Y2Co2Ga [Cmmm, no. 65]
functional: DFT (r2SCAN)
distance between nearest cobalt atoms: 2.22 angstrom
shortest Co–Ga bond length: 2.72 angstrom
shortest Y–Co bond length: 2.90 angstrom

RaGdCl5 [C2/c, no. 15]
functional: r2SCAN+rVV10
volume: 26.5 Å³/atom

Ba3Fe2PtO9 [P-3m1, no. 164]
functional: r2SCAN+U
number of electrons in occupied 2p states per O atom: 5.1
centre of gravity of the occupied O 2p states with respect to the Fermi energy: -2.41 eV

K4CdPd3O8 [C2/m]
functional: r2SCAN with spin–orbit coupling
spin splitting ΔEVB: 0.00 meV
spin-splitting parameter α of the valence band: 0.00 eV Å
spin-splitting energy ΔE (CB): 0.00 meV
spin-splitting strength α in the conduction band: 0.00 eV Å

SmZrF7 [P21/c, no. 14]
functional: DFT (r2SCAN)
remark: 4f levels left out
calculated minimum direct band gap: 7.09 eV

FrPtP [P21/c, no. 14]
functional: r2SCAN+rVV10
ρλ product along the least favorable axis: 469 ×10⁻¹⁶ Ω m²

RbScSnBr6 [P312, no. 149]
functional: r2SCAN+rVV10
Br NQCC (absolute value): 95.7 MHz
maximum bromine nuclear quadrupole resonance (NQR) frequency: 49.4 MHz

LiAc3B2O8 [P-3m1, no. 164]
functional: DFT (r2SCAN)
volume: 11.9 Å³/atom

Gd3Ag2Al7 [R-3m]
functional: DFT (r2SCAN)
intensity reflection coefficient at 450 nm: 56 %
intensity reflection coefficient at 550 nm: 56 %
intensity reflection coefficient at 633 nm: 56 %
intensity reflection coefficient at 650 nm: 56 %

Rb2Li2CeS4 [C2/m, no. 12]
functional: r2SCAN+rVV10
effective mass of electrons along the crystallographic b axis: 21 m₀

LaMgPd [P-62m, no. 189]
functional: DFT (r2SCAN)
La 5d partial density of states at the Fermi level per eV per La atom: 1.19
La 4f partial density of states at the Fermi level per eV per La atom: 0.13
Pd 4d partial density of states at the Fermi level per eV per Pd atom: 0.12

Hf2AuAl [P4/mmm, no. 123]
functional: DFT (r2SCAN)
Im ε_inter at ħω = 3 eV: 12
Im ε_inter at ħω = 5 eV: 8.1

Cu2NiO4 [C2/c]
functional: r2SCAN+U shifted to the HSE06 gap
calculated E_onset − Eg: 0.12 eV
photon energy at which the direct absorption coefficient reaches 10 μm⁻¹: 2.12 eV
direct-transition absorption coefficient α(589 nm): 9.4 per μm
ideal solar cell efficiency for a 0.5 μm thick absorber with direct absorption only: 27.9 %

MgTiRh2 [Fm-3m, no. 225]
functional: DFT (r2SCAN)
Im ε_inter at ħω = 0.5 eV: 92
Im ε_inter at ħω = 0.75 eV: 78
Im ε_inter at ħω = 1 eV: 52
Im ε_inter at ħω = 1.25 eV: 36
Im ε_inter at ħω = 1.5 eV: 25
Im ε_inter at ħω = 2 eV: 13

ScNbSi2 [P2/c, no. 13]
functional: DFT (r2SCAN)
Im ε_inter at ħω = 0.5 eV: 75
Im ε_inter at ħω = 0.75 eV: 50
Im ε_inter at ħω = 1 eV: 35
Im ε_inter at ħω = 1.25 eV: 25
Im ε_inter at ħω = 1.5 eV: 21
Im ε_inter at ħω = 2 eV: 19

tetracalcium trialuminate (Ca4Al6O13) [I-43m, no. 217]
functional: r2SCAN shifted to the HSE06 gap
photon energy at which the direct absorption coefficient reaches 10 μm⁻¹: 6.68 eV
direct-transition absorption coefficient α(589 nm): 0.00 per μm
ideal solar cell efficiency for a 0.5 μm thick absorber with direct absorption only: 0.0 %

Gd(NH3)Br3 [P-1, no. 2]
functional: r2SCAN+rVV10
formation enthalpy: -1.29 eV atom⁻¹

Sc5Ru6Sn [Cmmm, no. 65]
functional: DFT (r2SCAN)
Sc 3d partial density of states at the Fermi level per eV per Sc atom: 0.36
Ru 4d partial density of states at the Fermi level per eV per Ru atom: 0.84
Sn 5s partial density of states at the Fermi level per eV per Sn atom: 0.064
Sn 5p partial density of states at the Fermi level per eV per Sn atom: 0.40

NiZn2Al [Pmmn, no. 59]
functional: DFT (r2SCAN)
wavelength of the dip in reflectivity: 750 nm
dip reflectivity R_dip: 43 %

copper(II) molybdate-III [P-1, no. 2]
functional: DFT (r2SCAN)
bulk elastic modulus: 106 GPa
expt.: bulk modulus 68 GPa (γ, third-order Birch-Murnaghan fit, B' = 3.1, high-pressure powder XRD)

CaZn2BiSb [P3m1]
functional: r2SCAN+rVV10
remark: metallic, and in good metals electrons carry most of the heat
K/G: 3.51
P-wave velocity VP: 3.23 km/s
transverse sound velocity: 1.47 km/s
average elastic wave velocity vm: 1.65 km/s
TD: 166 K
minimum lattice thermal conductivity: 0.39 W m-1 K-1

In4BiTe2 [C2/m, no. 12]
functional: r2SCAN+rVV10
shear modulus: 9.6 GPa
elastic modulus: 26.3 GPa
lateral contraction ratio ν: 0.37
crystallographic density Dx: 6.71 g/cm³
K: 32.4 GPa
universal anisotropy index A^U: 3.0

Na3Pu2ZrS6 [C2/m, no. 12]
functional: DFT (r2SCAN)
Vzz at the Zr nucleus: -1.20 ×10²¹ V/m²
quadrupole asymmetry parameter for zirconium: 0.88
Zr NQCC (absolute value): 5.09 MHz
maximum zirconium nuclear quadrupole resonance (NQR) frequency: 1.37 MHz

LiInThTe3 [Cmcm]
functional: r2SCAN+rVV10
Vzz at the Li nucleus: -0.044 ×10²¹ V/m²
quadrupole asymmetry parameter for lithium: 0.11
Li NQCC (absolute value): 0.042 MHz
maximum lithium nuclear quadrupole resonance (NQR) frequency: 0.021 MHz
Vzz at the In nucleus: 3.20 ×10²¹ V/m²
quadrupole asymmetry parameter for indium: 0.43